DFT results

Crystal, Symmetry, System, Theory, Remark, Result
Al4 Co1 Cu1, P3m1, -, DFT-PBEsol, -, density of states within about 0.4 eV of the Fermi energy 0.481 states/eV per atom; spin polarization P close to the Fermi level -15.18 %; largest atomic spin magnetic moment 0.611 Bohr magnetons
filled beta-manganese Mo3Co2N, -, "neutral Mo vacancy, supercell of 24 atoms", hybrid DFT (HSE06), -, density of states within about 0.4 eV of the Fermi energy 0.394 states/eV per atom; spin polarization P close to the Fermi level -10.98 %; total spin magnetic moment of the cell 15.28 Bohr magnetons; largest atomic spin magnetic moment 2.060 Bohr magnetons
NbMo11Al4, Amm2, "neutral Nb-on-Mo antisite (site 1 of 6), 32-atom cell", rev-vdW-DF2, -, density of states within about 0.4 eV of the Fermi energy 0.427 states/eV per atom
Mo3 S5 Se3 Ti1, P3m1, "P dopant on a Se site (site 3 of 3), 1-in-9 replacement", GFN1-xTB (tight binding), doubtful: it relaxed to a cell whose proportions differ from the given one's by over 8%, density of states within about 0.4 eV of the Fermi energy 0.436 states/eV per atom
Pd3 S1, Cmcm, -, vdW-DF-cx, -, density of states within about 0.4 eV of the Fermi energy 0.570 states/eV per atom
xifengite (Fe5Si3), -, "Al dopant on a Fe site (15-fold site), 1-in-20 replacement", DFT (r2SCAN), -, density of states within about 0.4 eV of the Fermi energy 0.623 states/eV per atom; spin polarization P close to the Fermi level -55.39 %; largest atomic spin magnetic moment 2.311 Bohr magnetons
Ba1 Ga2 Ge1 In1, C2, -, hybrid DFT (HSE06), -, density of states within about 0.4 eV of the Fermi energy 0.280 states/eV per atom
Co2 Ga3 Sr1, Cmcm, -, mBEEF, -, density of states within about 0.4 eV of the Fermi energy 0.655 states/eV per atom
Cr4 Hf1 Nb1, F-43m, "Mn dopant on a Cr site, 1-in-16 replacement", DFT-PBEsol, -, density of states within about 0.4 eV of the Fermi energy 0.863 states/eV per atom
Cu3Au-type PtCu3, -, -, hybrid DFT (HSE06), -, density of states within about 0.4 eV of the Fermi energy 0.272 states/eV per atom
Cu3 La2 Mg1 Zn4, P-4m2, "neutral Cu vacancy (5-fold site), supercell of 30 atoms", DFT-PBEsol, -, density of states within about 0.4 eV of the Fermi energy 0.685 states/eV per atom
B6 C3 La1 Pu2, R-3m, -, DFT (LDA), not the ground state, density of states within about 0.4 eV of the Fermi energy 0.988 states/eV per atom; spin polarization P close to the Fermi level 70.29 %; largest atomic spin magnetic moment 4.530 Bohr magnetons
Ga3 La1 Zn1, I4mm, "Ge dopant on a Ga site (5-fold site), 1-in-15 replacement", DFT-PBEsol, -, density of states within about 0.4 eV of the Fermi energy 0.297 states/eV per atom
CdHgAs4, F222, -, r²SCAN+D4, -, density of states within about 0.4 eV of the Fermi energy 0.084 states/eV per atom
Ag3Sn, Pm-3m, -, OFR2, doubtful, density of states within about 0.4 eV of the Fermi energy 0.286 states/eV per atom
Mo4 Se10 Ta1, P1, "W dopant on a Mo site (site 3 of 4), 1-in-8 replacement", rVV10, -, density of states within about 0.4 eV of the Fermi energy 0.374 states/eV per atom
Ir1 Rh6 Sc1, Fm-3m, "Lu dopant on a Sc site, 1-in-4 replacement", WC, -, density of states within about 0.4 eV of the Fermi energy 0.939 states/eV per atom
Al2 Co1 Ti2, I4mm, "neutral Al vacancy (12-fold site), supercell of 25 atoms", r²SCAN+rVV10, -, density of states within about 0.4 eV of the Fermi energy 0.855 states/eV per atom
Co1 Fe2 Ge1, F-43m, -, hybrid DFT (HSE06), -, density of states within about 0.4 eV of the Fermi energy 0.534 states/eV per atom; spin polarization P close to the Fermi level -50.41 %; largest atomic spin magnetic moment 3.026 Bohr magnetons
As2 P1 Y3, C2/m, -, DFT-PBEsol, -, density of states within about 0.4 eV of the Fermi energy 0.135 states/eV per atom
Co2 Ge1 Mn1, Fm-3m, "Cr dopant on a Mn site, 12.5% Cr-doped", DFT (LDA), -, density of states within about 0.4 eV of the Fermi energy 0.554 states/eV per atom; spin polarization P close to the Fermi level 31.28 %; total spin magnetic moment of the cell 38.99 Bohr magnetons; largest atomic spin magnetic moment 2.914 Bohr magnetons
Co7 Ge6 Zr4, Im-3m, "In dopant on a Zr site, 1-in-8 replacement", DFT-PBEsol, -, density of states within about 0.4 eV of the Fermi energy 0.555 states/eV per atom
As1 La1 Pt1, P6_3/mmc, "Pb dopant on an As site, 1-in-12 replacement", DFT-PBEsol, -, density of states within about 0.4 eV of the Fermi energy 0.316 states/eV per atom
Rh3 W1, P6_3/mmc, "Ni dopant on a Rh site, 1-in-18 replacement", DFT-PBEsol, -, density of states within about 0.4 eV of the Fermi energy 0.707 states/eV per atom